Mn5Fe [Cmmm], (010) surface by r²SCAN (remark: on (010), nearest to Mn) -> barrier to splitting adsorbed H2O in r2SCAN 0.32 eV, transition-state energy for splitting H2O in r2SCAN -0.127 eV
L12 La₃In (111) surface [No. 221] by r²SCAN (remark: on (111), O next to La, H to In and La) -> barrier to splitting adsorbed H2O in r2SCAN 0.22 eV, energy of H2O's fragments side by side in r2SCAN -2.69 eV, transition-state energy for splitting H2O in r2SCAN -0.568 eV
MnCo₅Ge₃ (101̄0) surface [No. 193] by r²SCAN (remark: on the second side of (10−10), next to Co) -> barrier to splitting adsorbed H2O in r2SCAN 1.10 eV, barrier to splitting gaseous H2O in r2SCAN 0.62 eV, energy of H2O's fragments side by side in r2SCAN 0.05 eV, transition-state energy for splitting H2O in r2SCAN 0.615 eV
MnP-type PdGe [Pnma], (011) surface by r²SCAN (remark: on (011), O next to Ge, H to Pd) -> barrier to splitting adsorbed H2O in r2SCAN 0.95 eV, barrier to splitting gaseous H2O in r2SCAN 0.68 eV, energy of H2O's fragments side by side in r2SCAN -0.08 eV, transition-state energy for splitting H2O in r2SCAN 0.684 eV
HfMo2 [P63/mmc], (10-10) surface by r²SCAN (remark: on the Hf2Mo3 side of (10−10), next to Hf) -> barrier to splitting adsorbed H2O in r2SCAN 0.19 eV, transition-state energy for splitting H2O in r2SCAN -0.831 eV
Sc₇As₂Te₂ (010) surface [No. 44] by r²SCAN (remark: on the Sc side of (010), next to Sc) -> barrier to splitting adsorbed H2O in r2SCAN 0.26 eV, energy of H2O's fragments side by side in r2SCAN -4.18 eV
Ta₄Nb₃Co₆ (0001) surface [No. 166] by r²SCAN (remark: on the Nb side of (0001), next to Nb) -> barrier to splitting adsorbed H2O in r2SCAN 0.33 eV, energy of H2O's fragments side by side in r2SCAN -2.75 eV, transition-state energy for splitting H2O in r2SCAN -0.584 eV
L12 Ni₃Sn (111) surface [No. 221] by r²SCAN (remark: on (111), next to Ni) -> barrier to splitting adsorbed H2O in r2SCAN 0.73 eV, barrier to splitting gaseous H2O in r2SCAN 0.45 eV, energy of H2O's fragments side by side in r2SCAN -0.50 eV, transition-state energy for splitting H2O in r2SCAN 0.446 eV
Hf₄C₃ (241̄) surface [No. 15] by r²SCAN (remark: on (24−1), O next to Hf, H to C and Hf) -> barrier to splitting adsorbed H2O in r2SCAN 0.21 eV, transition-state energy for splitting H2O in r2SCAN -0.674 eV
alpha-scandium (0001) surface by r²SCAN (remark: on (0001)) -> barrier to splitting adsorbed H2O in r2SCAN 0.07 eV, energy of H2O's fragments side by side in r2SCAN -3.91 eV, transition-state energy for splitting H2O in r2SCAN -0.662 eV
BaPdIn2Ge [I4mm], (112) surface by r²SCAN (remark: on the Pd side of (112), O next to Ba and In, H to Ba and Pd) -> barrier to splitting adsorbed H2O in r2SCAN 0.90 eV, barrier to splitting gaseous H2O in r2SCAN 0.25 eV, transition-state energy for splitting H2O in r2SCAN 0.251 eV
MoMnAs₂ (101) surface [No. 11] by r²SCAN (remark: on (101), O next to Mn, H to As) -> barrier to splitting adsorbed H2O in r2SCAN 0.65 eV, transition-state energy for splitting H2O in r2SCAN -0.01 eV
Ta₂NbRu (110) surface [No. 225] by r²SCAN (remark: on (110), O next to Nb and Ta, H to Ta) -> barrier to splitting adsorbed H2O in r2SCAN 0.32 eV, transition-state energy for splitting H2O in r2SCAN -0.53 eV